Calculated properties

According to RPBE//r²SCAN+rVV10, the reaction SiCl2(g) + Cl* → SiCl3* (insertion in a surface bond) at a surface Ge atom on Cl-covered Ge(110) (1.36 nm² cell) (remark: not checked against measurements; includes the strain of a crowded layer) has an activation energy with respect to the adsorbed reactant of 0.88 eV, a ΔETS with reactants at infinite separation as reference of 1.03 eV, a reverse reaction barrier of 1.66 eV and an effective energy barrier (largest climb from any state to any later state on the path) of 1.03 eV.
According to r²SCAN+rVV10, the reaction HfCpCl3 → Hf(C5H5)Cl2* + Cl* (HfCpCl3 = trichloro(cyclopentadienyl)hafnium) on bare Cu(111) (0.88 nm² cell) (remark: this method missed its lab check on barriers) has an energy barrier with respect to the adsorbed state of 0.08 eV and a ΔE‡ relative to the separated reactants of -1.09 eV.
At the HSE06-D3(BJ)//r²SCAN+rVV10 level, the etch step (*O)2Si(OH)2 + H2O(g) + H2O(g) → (*O)Si(OH)3 + *OH + H2O(g) (H2O breaking the Si-O back bond, with a second H2O as the proton's relay; once the site has reacted with 1 H2O) on hydroxylated α-cristobalite SiO2(101) surface with a single-silanol density of 4.9 OH/nm² (1.63 nm² slab cell) (remark: r2SCAN+rVV10 missed its lab check on barriers; a higher saddle may lie on the way) shows a reaction barrier with respect to the adsorbed reactant of 1.38 eV, a saddle-point energy relative to the separated reactants of -0.01 eV and a reverse activation barrier relative to the adsorbed products of 0.76 eV.
According to r²SCAN+rVV10, the etch step (*O)(*Si)(*SiH)SiH + HCl(g) → (*Si)(*SiH)SiHCl + *OH (HCl breaking the Si-O back bond; O inserted in one of its back bonds) on silicon (100) surface in the 2×1 reconstruction with one hydrogen atom at each end of every dimer (A_cell = 1.18 nm²) (remark: this method missed its lab check on barriers) has a reaction barrier measured from the adsorbed initial state of 1.00 eV, a saddle-point energy relative to the separated-reactant asymptote of 0.70 eV, an activation energy of the reverse reaction of 0.18 eV and an overall reaction barrier, taken as the greatest climb from any state to one after it of 1.00 eV.